DFT results

N12 gives a (110)-cut slab of KNa₂Sb (approx. thickness 8 Å, In instead of the outermost Na) a work function of 2.8 eV. r2SCAN meta-GGA predicts that Ba₃In₂Ge₂ (space group Immm, No. 71) has a volume of 35 Å³/atom. HSE06 hybrid DFT predicts that the neutral point defect V(Rb) in Rb₂ReFCl₅ (space group I4mm, No. 107) (supercell of 36 atoms) has a theoretical widest gap near the Fermi level of 2.155 eV, a theoretical gap between filled and empty levels of 0.000 eV, a net spin moment of the cell of 11 μB and a largest spin moment on one atom of 1.569 μB. r2SCAN+D3(BJ)-ATM gives the point defect Zn(Hg) in Ag₂HgSiS₄ (space group Pmn2₁, No. 31) (1/4 substitution) a theoretical widest gap near the Fermi level of 1.147 eV and a theoretical gap between filled and empty levels of 1.147 eV. r2SCAN meta-GGA gives the point defect Ge(Al) in TaW₆Al (space group P4/mmm, No. 123) (1/4 substitution) a density of states within about 0.4 eV of the Fermi level of 0.643 states/eV per atom. DFT (PBEsol) predicts that a (111)-cut slab of Ti₃Te (roughly 7 angstroms thick) has a lattice constant a of 5.776 Å, a mean distance to the nearest neighbour of 2.806 Å and a height between the outermost atoms of 5.090 Å. HSE06 hybrid DFT gives the point defect Y(Ba) in BaSr₂SnN (space group P2/m, No. 10) (1/6 substitution) a substitution energy of -2.3 eV. DFT (PBEsol) predicts that ordered Mg₀.₂₅Zn₀.₇₅O (space group C2/m, No. 12) has a formation energy of -1.8 eV/atom. WC predicts that YHfP₂ (space group R3̄m, No. 166) (remark: doubtful: it includes the strain energy of another functional's geometry) has a formation energy of -1.6 eV/atom. r2SCAN meta-GGA gives the point defect Gd(Ti) in Ti₂C (space group I4₁/amd, No. 141) (1/16 substitution) (remark: doubtful: it includes the strain energy of another functional's geometry) a substitution energy of 1.9 eV. HSE06 hybrid DFT predicts that the neutral point defect Baᵢ in Ba₂MgAu₃Zn₄ (space group P4̄m2, No. 115) (supercell of 30 atoms) has a density of states within about 0.4 eV of the Fermi level of 0.437 states/eV per atom. PET-OMat-S (machine-learned potential) gives the point defect Sb(Ti) in Hf₂TiSiO₈ (space group I4̄m2, No. 119) (1/4 substitution) a substitution energy of 6.9 eV.